{"compound": "trigonal Zr2O", "space_group": "P-3m1, #164", "system": "(11-20) facet, 6.5 Å thick film", "method": "r²SCAN", "surface formation energy [J m-2]": 2.0}
{"compound": "cubic AuLa2Ge", "space_group": "Fm-3m, #225", "system": "(1 1 0) facet, 10.5 Å thick film", "method": "r²SCAN+SOC", "remark": "doubtful: it includes the strain energy of another functional's geometry", "surface formation energy [J m-2]": 0.8}
{"compound": "orthorhombic AlIn5As3Sb3", "space_group": "Amm2, #38", "system": "(1 1 0) facet, 8.2 Å thick film", "method": "HSE", "remark": "doubtful: it includes the strain energy of another functional's geometry", "surface formation energy [J m-2]": 0.3}
{"compound": "tetragonal MoNb2Hf", "space_group": "P4/mmm, #123", "system": "(1 1 0) facet, 6.8 Å thick film", "method": "r²SCAN+SOC", "surface formation energy [J m-2]": 2.2}
{"compound": "monoclinic SnPb4S5", "space_group": "C2/m, #12", "system": "(0 1 0) facet, 4.1 Å thick film", "method": "GGA-PBEsol", "surface formation energy [J m-2]": 0.2}
{"compound": "tetragonal InCu3Se4", "space_group": "I-42m, #121", "system": "(1 0 0) facet, 8.4 Å thick film", "method": "HISS", "remark": "doubtful: it includes the strain energy of another functional's geometry", "surface formation energy [J m-2]": 0.7}
{"compound": "TiRh3", "space_group": "P63/mmc", "system": "(10-10) surface, 9.4 Å film", "method": "HSE", "remark": "doubtful: it includes the strain energy of another functional's geometry", "surface formation energy [J m-2]": 2.5}
{"compound": "monoclinic TiHfS4", "space_group": "P21, #4", "system": "(1 0 0) facet, 5.8 Å thick film", "method": "HSE", "surface formation energy [J m-2]": 0.2}